We ran LC-ωPBE-D3(BJ)/SMD//B3LYP-D4 on the aqueous cleavage of the Si-O bond of SiF3-OPO(OH)2 (a cluster model of phosphosilicate glass) by water (helped by H3PO4) (extra explicit waters: 3, etchant: 1 M, mechanism: associative) (remark: this method missed its lab check) and found that its Gibbs energy barrier at 25 °C (largest rise from the reactants or any minimum reached first) is 29.0 kJ/mol and its log10 of the Eyring rate per bond in s⁻¹ (25 °C, 1 mol/L of etchant) is 7.7.
We ran PBE0-D3(BJ)//ωB97X-D3(BJ) on gaseous RuOF4 (name: tetrafluorooxoruthenium) (remark: not checked against measurements; a ground state's spin is unsure) and found that its adiabatic electron affinity is 4.29 eV and its anion vertical detachment energy is 4.83 eV.
When a surface Al atom (bonded to 3 O, and to C of the adsorbate; 0.4 Å above the adsorbate-free surface's top heavy atom) beside intact adsorbed GaMe3 on Al₂O₃(0001) (α phase, clean surface) (θ = 0.73 nm⁻²) is calculated with r2SCAN ΔSCF on r2SCAN+rVV10 geometries (remark: its lab check passed, but had no case like this; at best metastable, as a reacted form is lower), the core-level Al 2p3/2 binding-energy shift (relative to the substrate's own line) is -0.02 eV, the initial-state part of the Al 2p3/2 shift (relative to the substrate's own line) is -0.23 eV and the final-state (screening) part of the Al 2p3/2 shift (relative to the substrate's own line) is 0.21 eV.
When Nb substituting for Si (NbSi) in quartz (silicon(IV) oxide) in P3₂21 (energetically preferred configuration in each charge state) is calculated with r2SCAN (remark: not checked against measurements), the transition level above valence band (+1/0) is 3.92 eV, the pressure coefficient of the transition level's height above the valence band (+1/0) is 22 meV/GPa and the pressure coefficient of the transition level's depth below the conduction band (+1/0) is 71 meV/GPa.